Simulation summary

clean (110) surface of molybdenum, reaction [C2H5S]* + MoO2Cl2 → Cl* + [C2H5S]MoO2Cl* at a full inhibitor layer of ethanethiol (bound by EtSH → C2H5S* + ½ H2; 5.9 per nm²), 1.54 nm² cell, gas at 10 Pa by transition-state theory on r²SCAN+rVV10 (remark: not checked against measurements; from a constrained structure, not a true saddle; its electronic state is in doubt; the adsorbed precursor is ionized, so this holds only at about one per cell; the top may be a constrained point on the way into the layer; with estimated vibrations) -> log10(A / s⁻¹) for the reaction from the adsorbed state at 400 °C 11.8, log10 of the first-order rate constant for reaction of the adsorbed species, in s⁻¹, at 400 °C 1.2
amorphous HfO2 with 6.7 OH per nm², reaction SiH4 → SiH3* + H*, 1.19 nm² cell, gas at 10 Pa by transition-state theory on r²SCAN+rVV10 (remark: this method missed its lab check on sticking probabilities; a higher saddle may lie on the way; one patch of a glass that a learned potential made; other bonds change too; the saddle covers only part of the step; with estimated vibrations) -> log10(A / s⁻¹) for the reaction from the adsorbed state at 250 °C 11.2, log10 of the first-order rate constant for reaction of the adsorbed species, in s⁻¹, at 250 °C 4.5
SiOCH, modeled as methylated amorphous SiO₂ with 2.8 Si-CH₃ and 1.4 OH per nm², reaction O-H* + HfCp2Me2 → O-Hf(C5H5)Me2* + CpH (HfCp2Me2 = bis(cyclopentadienyl)dimethylhafnium), 1.45 nm² cell, gas at 10 Pa by transition-state theory on r²SCAN+rVV10 (remark: this method missed its lab check on sticking probabilities; one patch of a glass that a learned potential made; the slab may have a lower form; with estimated vibrations) -> log10(A / s⁻¹) for the reaction from the adsorbed state at 250 °C 11.1, log10 of the first-order rate constant for reaction of the adsorbed species, in s⁻¹, at 250 °C 0.6
amorphous Si3N4 with 4.3 NH2 and 4.3 NH per nm², reaction [C7H5O2]* + MoO2Cl2 → Cl* + [C7H5O2]MoO2Cl at a full inhibitor layer of benzoic acid (bound by PhCOOH + NH2* → C7H5O2* + NH3; 4.3 per nm²), 1.16 nm² cell, gas at 10 Pa by transition-state theory on r²SCAN+rVV10 (remark: not checked against measurements; a higher saddle may lie on the way; its edge-sharing tetrahedra may be unusually reactive; one patch of a glass that a learned potential made; the slab has a lower form; with estimated vibrations) -> log10(A / s⁻¹) for the reaction from the adsorbed state at 400 °C 12.4, log10 of the first-order rate constant for reaction of the adsorbed species, in s⁻¹, at 400 °C -7.3
amorphous Al2O3 with 7.2 OH per nm², reaction O-[C3H9Si]* + MoOCl4 → O-MoCl4(O[C3H9Si])* at a full inhibitor layer of (dimethylamino)trimethylsilane (bound by SiMe3(NMe2) + H* → SiC3H9* + C2H7N; 2.7 per nm²), 1.11 nm² cell, gas at 10 Pa by transition-state theory on r²SCAN+rVV10 (remark: not checked against measurements; an unconfirmed saddle; one patch of a glass that a learned potential made; the slab has a lower form; with estimated vibrations) -> log10(A / s⁻¹) for the reaction from the adsorbed state at 400 °C 11.9, log10 of the first-order rate constant for reaction of the adsorbed species, in s⁻¹, at 400 °C 0.0
bare W(110), reaction [C4H11O3Si]* + Mo(CO)6 → [C4H11O3Si]Mo(CO)5* + CO at a full inhibitor layer of butyltrihydroxysilane (bound by Si(nBu)(OH)3 → SiC4H11O3* + ½ H2; 5.4 per nm²), less one molecule per cell,, 1.48 nm² cell, gas at 10 Pa by transition-state theory on r²SCAN+rVV10 (remark: not checked against measurements; from a constrained structure, not a true saddle; the reference layer relaxed to a lower form; the top may be a constrained point on the way into the layer; with estimated vibrations) -> log10(A / s⁻¹) for the reaction from the adsorbed state at 250 °C 10.0, log10 of the first-order rate constant for reaction of the adsorbed species, in s⁻¹, at 250 °C -15.3
clean NiSi(010) (Pnma setting, b the shortest axis), reaction [C5H14NSi]* + HfCl4 → Cl* + [C5H14NSi]HfCl3* at a full inhibitor layer of (dimethylamino)trimethylsilane (bound by SiMe3(NMe2) → SiC5H14N* + ½ H2; 0.9 per nm²), 1.13 nm² cell, gas at 10 Pa by transition-state theory on r²SCAN+rVV10 (remark: not checked against measurements; the slab has a lower form; with estimated vibrations) -> log10(A / s⁻¹) for the reaction from the adsorbed state at 250 °C 13.1, log10 of the first-order rate constant for reaction of the adsorbed species, in s⁻¹, at 250 °C -11.8
bare C54 TiSi₂(001) surface, reaction MoO2Cl2 → MoO2Cl2* (between the inhibitors) at a full inhibitor layer of pyridine (bound by pyridine → C5H4N* + H*; 3.8 per nm²), 1.57 nm² cell, gas at 10 Pa by transition-state theory on r²SCAN+rVV10 (remark: not checked against measurements; a lower path may exist; from a constrained structure, not a true saddle; the adsorbed precursor is ionized, so this holds only at about one per cell; the slab has a lower form; the top may be a constrained point on the way into the layer; with estimated vibrations) -> log10(A / s⁻¹) for the reaction from the adsorbed state at 400 °C 12.2, log10 of the first-order rate constant for reaction of the adsorbed species, in s⁻¹, at 400 °C 10.2
clean (0001) surface of ruthenium, reaction [C4H7O2]* + HfCl4 → Cl* + [C4H7O2]HfCl3* at a full inhibitor layer of butanoic acid (bound by nPrCOOH → C4H7O2* + ½ H2; 6.3 per nm²), 1.57 nm² cell, gas at 10 Pa by transition-state theory on r²SCAN+rVV10 (remark: not checked against measurements; from a constrained structure, not a true saddle; with estimated vibrations) -> log10(A / s⁻¹) for the reaction from the adsorbed state at 250 °C 12.0, log10 of the first-order rate constant for reaction of the adsorbed species, in s⁻¹, at 250 °C -26.1
TiN (100), bare, reaction MoOF4 → MoOF3* + F* at a full inhibitor layer of acetic acid (bound by AcOH → C2H3O2* + ½ H2; 5.6 per nm²), 1.78 nm² cell, gas at 10 Pa by transition-state theory on r²SCAN+rVV10 (remark: not checked against measurements; each molecule is taken to wait as the bound ion; from a constrained structure, not a true saddle; its electronic state is in doubt; the adsorbed precursor is ionized, so this holds only at about one per cell; the inhibitors move aside, over an unknown barrier; with estimated vibrations) -> log10(A / s⁻¹) for the reaction from the adsorbed state at 400 °C 10.8, log10 of the first-order rate constant for reaction of the adsorbed species, in s⁻¹, at 400 °C 4.2
clean (111) surface of copper, reaction [C11H19O2]* + Ru(tmm)(CO)3 → [C11H19O2]Ru(tmm)(CO)2* + CO (Ru(tmm)(CO)3 = tricarbonyl(trimethylenemethane)ruthenium) at a full inhibitor layer of 2,2,6,6-tetramethyl-3,5-heptanedione (enol) (bound by Hthd → C11H19O2* + ½ H2; 1.3 per nm²), 1.48 nm² cell, gas at 10 Pa by transition-state theory on r²SCAN+rVV10 (remark: not checked against measurements; from a constrained structure, not a true saddle; with estimated vibrations) -> log10(A / s⁻¹) for the reaction from the adsorbed state at 250 °C 13.1, log10 of the first-order rate constant for reaction of the adsorbed species, in s⁻¹, at 250 °C -7.1
hydroxylated (-111) surface of monoclinic ZrO₂, with 4.5 bridging OH groups per nm², reaction O-H* + HfCpCl3 → O-Hf(C5H5)Cl2* + HCl (HfCpCl3 = trichloro(cyclopentadienyl)hafnium), 1.33 nm² cell, gas at 10 Pa by transition-state theory on r²SCAN+rVV10 (remark: this method missed its lab check on sticking probabilities; a higher saddle may lie on the way; an unconfirmed saddle; an upper limit; includes a rearrangement of the surface; with estimated vibrations) -> log10(A / s⁻¹) for the reaction from the adsorbed state at 250 °C 12.3, log10 of the first-order rate constant for reaction of the adsorbed species, in s⁻¹, at 250 °C -2.8